{"formula": "La2Cu2Al", "sg": "P4/mbm", "xc": "r2SCAN meta-GGA", "volume [Å³/atom]": 23}
{"formula": "Zr2Rh3In", "sg": "P-3m1", "xc": "r2SCAN meta-GGA", "mean Bader basin volume V_Bader of Zr [Å³]": 13.0, "mean Bader basin volume V_Bader of Rh [Å³]": 20.3, "mean Bader basin volume V_Bader of In [Å³]": 16.8}
{"formula": "In2VF6", "sg": "P2_1/c", "xc": "r2SCAN+U", "elastic constant C46 [GPa]": -0.6}
{"formula": "corundum-type Tl2O3", "xc": "r2SCAN meta-GGA", "real relative permittivity (n² − k²) at 633 nm": 6.1, "ε2 at 633 nm": 3.0}
{"formula": "NaAgS5", "sg": "P2/c", "xc": "r2SCAN+rVV10", "volume [Å³/atom]": 23}
{"formula": "Ag5Cu3HP4O16", "sg": "C2/c", "xc": "r2SCAN+U", "onset of opposite-spin states below the top of the valence band [eV]": 0.09, "spin splitting between the conduction band edges [eV]": 0.37}
{"formula": "Ti6TaMo2", "sg": "C2/m", "xc": "r2SCAN meta-GGA", "elastic constant C46 [GPa]": 6.6}
{"formula": "Mg4Pd3Cu", "sg": "R-3m", "xc": "r2SCAN meta-GGA", "shear modulus G [GPa]": 31.7, "Young's modulus [GPa]": 85.8, "ν": 0.35, "mass per unit volume [g/cm^3]": 6.37, "K [GPa]": 96.0, "universal elastic anisotropy index": 4.5}
{"formula": "AgZn4Ga5", "sg": "C2/m", "xc": "r2SCAN meta-GGA", "hyperbolic spectral bandwidth Δ(ħω) [eV]": 0.00, "interband ε2 averaged over 800–2500 nm": 78}
{"formula": "Ba4Zn3Si5", "sg": "P-6m2", "xc": "r2SCAN meta-GGA", "calculated VBM–CBM gap [eV]": 0.0}
{"formula": "CoAsS", "sg": "P213", "xc": "r2SCAN meta-GGA", "ratio of bulk modulus to shear modulus": 1.18, "P-wave velocity VP [km s⁻¹]": 6.87, "transverse sound velocity [km s⁻¹]": 4.33, "Debye velocity [km s⁻¹]": 4.77, "Debye temperature TD [K]": 584, "κph,min [W m⁻¹ K⁻¹]": 1.5}
{"formula": "Ta5W3", "sg": "Cmmm", "xc": "r2SCAN meta-GGA", "E_form [eV atom⁻¹]": -0.1}
{"formula": "KIr2As2", "sg": "I4/mmm", "xc": "r2SCAN meta-GGA", "volume [Å³/atom]": 22}
{"formula": "Y2CrSbO7", "sg": "Imma", "xc": "HSE06 hybrid DFT", "calculated direct band gap [eV]": 4.00, "calculated band gap with SOC [eV]": 3.53}
{"formula": "LiPb2NiO6", "sg": "P1", "xc": "HSE06 hybrid DFT", "magnitude of the largest Ni magnetic moment within atomic spheres [Bohr magnetons]": 0.88}
{"formula": "CaIn8", "sg": "I4/mmm", "xc": "r2SCAN meta-GGA", "average partial charge on calcium by Bader partitioning [e]": 1.34, "average partial charge on indium by Bader partitioning [e]": -0.17}
{"formula": "ZrAuZn3", "sg": "P2_1/m", "xc": "r2SCAN meta-GGA", "imaginary part of the dielectric constant due to interband transitions at 3 eV": 15, "imaginary part of the dielectric constant due to interband transitions at 5 eV": 10}
{"formula": "Ru5GaAl6", "sg": "Immm", "xc": "r2SCAN meta-GGA", "imaginary part of the dielectric constant due to interband transitions at 3 eV": 11, "imaginary part of the dielectric constant due to interband transitions at 5 eV": 7.6}
{"formula": "SrZn2Sb2", "sg": "P-3m1", "xc": "r2SCAN+rVV10", "L* (CIELAB colour)": 73, "CIELAB a*": -1, "yellowness (b*)": -3, "chroma (C*ab)": 3}
{"formula": "Sr3SbCl3", "sg": "Pm-3m", "xc": "r2SCAN+rVV10", "energy spacing of the two uppermost valence bands [eV]": 0.00}
{"formula": "BiCd2O2(AsO4)", "sg": "Cmc21", "xc": "r2SCAN meta-GGA", "ratio of bulk modulus to shear modulus": 2.59, "P-wave velocity VP [km s⁻¹]": 3.83, "transverse sound velocity [km s⁻¹]": 1.93, "Debye velocity [km s⁻¹]": 2.17, "Debye temperature TD [K]": 267, "κph,min [W m⁻¹ K⁻¹]": 0.73}
{"formula": "MgPt2Zn", "sg": "Cmmm", "xc": "r2SCAN meta-GGA", "abs. cross section per particle volume (small sphere in water, 400–700 nm) [μm²/μm³]": 20, "abs. cross section per particle volume (small sphere in water, 700–1350 nm) [μm²/μm³]": 5.5}
{"formula": "CoNbS2", "sg": "P2_1/c", "xc": "r2SCAN meta-GGA", "DOS(EF) [per eV per atom]": 0.20}
{"formula": "AmGe(PO4)2", "sg": "C2/m", "xc": "HSE06 hybrid DFT", "calculated direct band gap [eV]": 1.73}
{"formula": "Ca2Au3Zn5", "sg": "P-4m2", "xc": "r2SCAN meta-GGA", "per-atom electron population of the occupied Au(5d) states": 9.8, "DOS-weighted average of E − EF over occupied Au 5d states [eV]": -4.83, "per-atom electron population of the occupied Zn(3d) states": 10, "DOS-weighted average of E − EF over occupied Zn 3d states [eV]": -7.50}
{"formula": "TiPt6Cu5", "sg": "Cmmm", "xc": "r2SCAN meta-GGA", "plasma frequency ωp [eV]": 5.22, "root mean square (RMS) electron velocity on the Fermi surface [×10⁵ m/s]": 6.21, "ρλ [×10⁻¹⁶ Ω m²]": 11.7, "minimum unscreened plasma frequency [eV]": 4.94, "largest principal value of ωp [eV]": 5.60, "ρ × λ (best axis) [×10⁻¹⁶ Ω m²]": 9.96}
{"formula": "ErCoSi", "sg": "Pnma", "xc": "r2SCAN meta-GGA", "mean Bader basin volume V_Bader of Er [Å³]": 14.9, "mean Bader basin volume V_Bader of Co [Å³]": 15.2, "mean Bader basin volume V_Bader of Si [Å³]": 18.5}
{"formula": "RaLuSi4N7", "sg": "P6_3mc", "xc": "r2SCAN meta-GGA", "energy spacing of the two uppermost valence bands [eV]": 0.28}
{"formula": "Sr2LaTa3O11", "sg": "Immm", "xc": "GW (G₀W₀@r2SCAN)", "calculated VBM–CBM gap [eV]": 5.2}
{"formula": "PrPd3S4", "sg": "Pm-3n", "xc": "r2SCAN meta-GGA", "DOS(EF) [per eV per atom]": 0.44}
{"formula": "Sr6Mg2P", "sg": "P21/c", "xc": "r2SCAN meta-GGA", "E_form [eV atom⁻¹]": -0.3}
{"formula": "MgSi", "sg": "P-1", "xc": "r2SCAN meta-GGA", "abs. cross section per particle volume (small sphere in water, 400–700 nm) [μm²/μm³]": 8.7, "abs. cross section per particle volume (small sphere in water, 700–1350 nm) [μm²/μm³]": 5.0}